| crystal | case | theory | Bader charge of the Sb atom (in the top atomic layer) [e] | Bader charge of the Sb atom (in the second atomic layer) [e] | Bader charge of the Sb atom (in the fourth atomic layer) [e] | Bader charge of the Sb atom (in the sixth atomic layer) [e] |
|---|---|---|---|---|---|---|
| bare InN(10-10) | neutral Sb atom on N's site, 1.61 nm² simulation cell | r2SCAN+rVV10 | -0.46 | -0.50 | -0.74 | -0.75 |